Simulation summary

rhombohedral LaSm (R-3m, no. 166) / MACE-MPA-0 (machine-learned potential) / ΔH_f 0.00 eV atom⁻¹
CdZnS2 (P-4m2), +1% biaxial strain in the (110) plane, other dimensions held / PBE+D3 / calculated band-gap energy 1.39 eV
rhombohedral EuFe6Co6C6 (R-3m, no. 166) / PBE+U / mean atomic volume 9.7 Å³ per atom
monoclinic ordered Si0.5Ge2.5N4 (Pm, no. 6) / PBE+D3 / calculated band-gap energy 2.58 eV
trigonal LaScTe3 (P3m1, no. 156) / PBE+D3(BJ) / compression modulus 25 GPa
Na4CrFe3O8 (P-1) / DFT (r2SCAN) / largest single-site spin moment (m_max) 4.110 μ_B
AlIn5SbAs5 (Pm) / DFT (r2SCAN) / ⟨d⟩ from the Sb site to its 4 NNs 2.731 angstrom
tetragonal ordered Sr0.5Ca0.5Zr0.5Ti0.5O3 (I-4, no. 82) / AM05 / calculated band-gap energy 2.72 eV
monoclinic CdCu4O5 (Cm, no. 8) / PET-OMat-S (machine-learned potential) / mean atomic volume 12.3 Å³ per atom
cubic Zr4CN3 (Pm-3m, no. 221) / TPSS / DOS near E_F (about ±0.2 eV) 0.294 states/eV per atom
fluorite-type cobalt disilicide (Fm-3m, no. 225), [110] axis strained uniaxially by +3% / DFT (LDA) / ρ 5.149 g/cm3 / ⟨d_NN⟩ 2.281 angstrom / min. Co–1NN distance 2.281 angstrom / largest Co–ligand distance in the first coordination shell 2.307 angstrom / mean lateral strain ε_lat -0.862 %; vs measured: unstrained CoSi2 (cubic, Fm-3m): density = 4.9 g/cm³ (298 K)
monoclinic TaWN2 (Cm, no. 8) / DFT (r2SCAN) / ⟨d⟩ from the W site to its 4 NNs 2.029 angstrom